Simulation summary

| Crystal | Space group | System | Functional | Remark | Result |
|---|---|---|---|---|---|
| CsCu2ICl2 | P2_1/m | negative charge carriers (e⁻) | r2SCAN + SOC | - | Seebeck coefficient at 600 K (doping 1e+18 per cm³) -475 μV/K; Seebeck coefficient at 600 K (doping 1e+19 per cm³) -281 μV/K; Seebeck coefficient at 600 K (doping 1e+20 per cm³) -112 μV/K |
| HfOs | Pm-3m | electrons | HSE06 + SOC | - | Seebeck coefficient at 600 K (doping 1e+18 per cm³) 12 μV/K; Seebeck coefficient at 600 K (doping 1e+19 per cm³) 12 μV/K; Seebeck coefficient at 600 K (doping 1e+20 per cm³) 12 μV/K; Seebeck coefficient at 600 K (doping 1e+21 per cm³) 6 μV/K |
| Cu2CdSiSeS3 | Cm | negative charge carriers (e⁻) | HSE06 + SOC | - | Seebeck coefficient at 600 K (doping 1e+18 per cm³) -385 μV/K; Seebeck coefficient at 600 K (doping 1e+19 per cm³) -197 μV/K; Seebeck coefficient at 600 K (doping 1e+20 per cm³) -65 μV/K |
| Y4AgBiS8 | R3m | negative charge carriers (e⁻) | HSE06 + SOC | - | Seebeck coefficient at 600 K (doping 1e+18 per cm³) -625 μV/K; Seebeck coefficient at 600 K (doping 1e+19 per cm³) -427 μV/K; Seebeck coefficient at 600 K (doping 1e+20 per cm³) -240 μV/K; Seebeck coefficient at 600 K (doping 1e+21 per cm³) -91 μV/K |
| Mg3CdO4 | Pmn21 | electrons | r2SCAN + SOC | - | Seebeck coefficient at 600 K (doping 1e+18 per cm³) -445 μV/K; Seebeck coefficient at 600 K (doping 1e+19 per cm³) -252 μV/K; Seebeck coefficient at 600 K (doping 1e+20 per cm³) -93 μV/K |
| Ba2YInTe5 | Cmc2_1 | negative charge carriers (e⁻) | r2SCAN + SOC | The undoped crystal's own electrons and holes change the coefficient by 10 μV/K or more up to 10¹⁸ per cm³ at 900 K, and the second set's often at heavier doping and lower temperature too. Those values hang on the gap, and on giving electrons and holes the same relaxation time. r2SCAN usually makes a gap too narrow. HSE06 gives these bands a gap of 1.14 eV | Seebeck coefficient at 600 K (doping 1e+18 per cm³) -470 μV/K; Seebeck coefficient at 600 K (doping 1e+19 per cm³) -278 μV/K; Seebeck coefficient at 600 K (doping 1e+20 per cm³) -115 μV/K |
| LiMgVO4 | Cmcm | electrons | HSE06 + SOC | - | Seebeck coefficient at 600 K (doping 1e+18 per cm³) -809 μV/K; Seebeck coefficient at 600 K (doping 1e+19 per cm³) -611 μV/K; Seebeck coefficient at 600 K (doping 1e+20 per cm³) -414 μV/K; Seebeck coefficient at 600 K (doping 1e+21 per cm³) -226 μV/K |
| Ag2InGaTe2Se2 | C2 | electrons | HSE06 + SOC | - | Seebeck coefficient at 600 K (doping 1e+18 per cm³) -298 μV/K; Seebeck coefficient at 600 K (doping 1e+19 per cm³) -129 μV/K; Seebeck coefficient at 600 K (doping 1e+20 per cm³) -43 μV/K |
| LaLuO3 | R-3c | holes | r2SCAN + SOC | - | Seebeck coefficient at 600 K (doping 1e+18 per cm³) 739 μV/K; Seebeck coefficient at 600 K (doping 1e+19 per cm³) 541 μV/K; Seebeck coefficient at 600 K (doping 1e+20 per cm³) 349 μV/K; Seebeck coefficient at 600 K (doping 1e+21 per cm³) 181 μV/K |
| lithium dihydrogen arsenate | Pna2_1 | p-type conduction | r2SCAN + SOC | The holes are so heavy that they may hop rather than move in bands, which the calculation assumes | Seebeck coefficient at 600 K (doping 1e+18 per cm³) 862 μV/K; Seebeck coefficient at 600 K (doping 1e+19 per cm³) 664 μV/K; Seebeck coefficient at 600 K (doping 1e+20 per cm³) 466 μV/K; Seebeck coefficient at 600 K (doping 1e+21 per cm³) 267 μV/K |
| K2PdP2 | Cmcm | holes | r2SCAN + SOC | The undoped crystal's own electrons and holes change the coefficient by 10 μV/K or more up to 10¹⁸ per cm³ at 900 K, and the second set's often at heavier doping and lower temperature too. Those values hang on the gap, and on giving electrons and holes the same relaxation time. r2SCAN usually makes a gap too narrow. HSE06 gives these bands a gap of 1.77 eV | Seebeck coefficient at 600 K (doping 1e+18 per cm³) 692 μV/K; Seebeck coefficient at 600 K (doping 1e+19 per cm³) 494 μV/K; Seebeck coefficient at 600 K (doping 1e+20 per cm³) 294 μV/K; Seebeck coefficient at 600 K (doping 1e+21 per cm³) 85 μV/K |
| La2MgPtO6 | P21/c | holes | r2SCAN + SOC | - | Seebeck coefficient at 600 K (doping 1e+18 per cm³) 712 μV/K; Seebeck coefficient at 600 K (doping 1e+19 per cm³) 514 μV/K; Seebeck coefficient at 600 K (doping 1e+20 per cm³) 318 μV/K; Seebeck coefficient at 600 K (doping 1e+21 per cm³) 139 μV/K |
| Ti3B4 | Immm | p-type conduction | HSE06 + SOC | - | Seebeck coefficient at 600 K (doping 1e+18 per cm³) -2 μV/K; Seebeck coefficient at 600 K (doping 1e+19 per cm³) -2 μV/K; Seebeck coefficient at 600 K (doping 1e+20 per cm³) -2 μV/K; Seebeck coefficient at 600 K (doping 1e+21 per cm³) -1 μV/K |
| LiMg2Ga | Fm-3m | p-type conduction | r2SCAN + SOC | The undoped crystal's own electrons and holes change the coefficient by 10 μV/K or more up to 10²¹ per cm³ at 300 K, up to 10²¹ at 600 K and up to 10²¹ at 900 K, and the second set's often at heavier doping and lower temperature too. Those values, of which some even have their sign reversed, hang on the overlap, and on giving electrons and holes the same relaxation time. r2SCAN can close a real gap. HSE06 gives these bands no gap | Seebeck coefficient at 600 K (doping 1e+18 per cm³) -2 μV/K; Seebeck coefficient at 600 K (doping 1e+19 per cm³) -2 μV/K; Seebeck coefficient at 600 K (doping 1e+20 per cm³) -1 μV/K; Seebeck coefficient at 600 K (doping 1e+21 per cm³) 5 μV/K |
| Zn2Sn2Sb3As | C2 | p-type conduction | r2SCAN + SOC | The undoped crystal's own electrons and holes change the coefficient by 10 μV/K or more up to 10¹⁸ per cm³ at 300 K, up to 10¹⁹ at 600 K and up to 10²⁰ at 900 K, and the second set's often at heavier doping and lower temperature too. Those values, of which some even have their sign reversed, hang on the gap, and on giving electrons and holes the same relaxation time. r2SCAN usually makes a gap too narrow. HSE06 gives these bands a gap of 0.35 eV | Seebeck coefficient at 600 K (doping 1e+18 per cm³) -62 μV/K; Seebeck coefficient at 600 K (doping 1e+19 per cm³) 143 μV/K; Seebeck coefficient at 600 K (doping 1e+20 per cm³) 132 μV/K |
| La3SbO7 | Cmcm | electrons | r2SCAN + SOC | - | Seebeck coefficient at 600 K (doping 1e+18 per cm³) -535 μV/K; Seebeck coefficient at 600 K (doping 1e+19 per cm³) -339 μV/K; Seebeck coefficient at 600 K (doping 1e+20 per cm³) -158 μV/K; Seebeck coefficient at 600 K (doping 1e+21 per cm³) -43 μV/K |
| BaSrTiSe4 | P21/m | holes | r2SCAN + SOC | - | Seebeck coefficient at 600 K (doping 1e+18 per cm³) 694 μV/K; Seebeck coefficient at 600 K (doping 1e+19 per cm³) 496 μV/K; Seebeck coefficient at 600 K (doping 1e+20 per cm³) 298 μV/K; Seebeck coefficient at 600 K (doping 1e+21 per cm³) 105 μV/K |
| Bi2Ge2S5 | P-3m1 | p-type conduction | r2SCAN + SOC | The undoped crystal's own electrons and holes change the coefficient by 10 μV/K or more up to 10¹⁹ per cm³ at 600 K and up to 10²⁰ at 900 K, and the second set's often at heavier doping and lower temperature too. Those values hang on the gap, and on giving electrons and holes the same relaxation time. r2SCAN usually makes a gap too narrow. HSE06 gives these bands a gap of 0.62 eV | Seebeck coefficient at 600 K (doping 1e+18 per cm³) 224 μV/K; Seebeck coefficient at 600 K (doping 1e+19 per cm³) 436 μV/K; Seebeck coefficient at 600 K (doping 1e+20 per cm³) 272 μV/K; Seebeck coefficient at 600 K (doping 1e+21 per cm³) 105 μV/K |
| CsLuCdTe3 | Cmcm | holes | HSE06 + SOC | - | Seebeck coefficient at 600 K (doping 1e+18 per cm³) 512 μV/K; Seebeck coefficient at 600 K (doping 1e+19 per cm³) 317 μV/K; Seebeck coefficient at 600 K (doping 1e+20 per cm³) 145 μV/K; Seebeck coefficient at 600 K (doping 1e+21 per cm³) 39 μV/K |
| Ba2AlTe4 | P2_1/m | p-type conduction | HSE06 + SOC | - | Seebeck coefficient at 600 K (doping 1e+18 per cm³) 1 μV/K; Seebeck coefficient at 600 K (doping 1e+19 per cm³) 1 μV/K; Seebeck coefficient at 600 K (doping 1e+20 per cm³) 0 μV/K; Seebeck coefficient at 600 K (doping 1e+21 per cm³) 3 μV/K |
| Ba3Zr2TiO9 | P-3m1 | negative charge carriers (e⁻) | HSE06 + SOC | - | Seebeck coefficient at 600 K (doping 1e+18 per cm³) -688 μV/K; Seebeck coefficient at 600 K (doping 1e+19 per cm³) -490 μV/K; Seebeck coefficient at 600 K (doping 1e+20 per cm³) -296 μV/K; Seebeck coefficient at 600 K (doping 1e+21 per cm³) -128 μV/K |
| Ag3Sc3TiS8 | R-3m | electrons | HSE06 + SOC | - | Seebeck coefficient at 600 K (doping 1e+18 per cm³) -777 μV/K; Seebeck coefficient at 600 K (doping 1e+19 per cm³) -579 μV/K; Seebeck coefficient at 600 K (doping 1e+20 per cm³) -381 μV/K; Seebeck coefficient at 600 K (doping 1e+21 per cm³) -185 μV/K |
| La2Zr2O7 | Cmc21 | electrons | r2SCAN + SOC | - | Seebeck coefficient at 600 K (doping 1e+18 per cm³) -651 μV/K; Seebeck coefficient at 600 K (doping 1e+19 per cm³) -453 μV/K; Seebeck coefficient at 600 K (doping 1e+20 per cm³) -256 μV/K; Seebeck coefficient at 600 K (doping 1e+21 per cm³) -68 μV/K |
| LaAgTiO4 | P4/nmm | negative charge carriers (e⁻) | r2SCAN + SOC | - | Seebeck coefficient at 600 K (doping 1e+18 per cm³) -551 μV/K; Seebeck coefficient at 600 K (doping 1e+19 per cm³) -354 μV/K; Seebeck coefficient at 600 K (doping 1e+20 per cm³) -166 μV/K |